DFT results

When a Zn atom (bonded to 4 O; 2.98 Å from the defect) at an O vacancy (charge +2; the missing O was bonded to 2 In and 2 Ga; nearest metals Ga at 2.2 Å, In at 2.3 Å, Ga at 2.3 Å, In at 2.7 Å and Zn at 3.0 Å) in amorphous InGaZnO4 is calculated with HSE06 on r²SCAN geometries (remark: such values missed their lab check; a learned potential made the glass; includes a lasting rearrangement of the glass), the zinc-67 quadrupolar coupling C_Q is 35.0 MHz.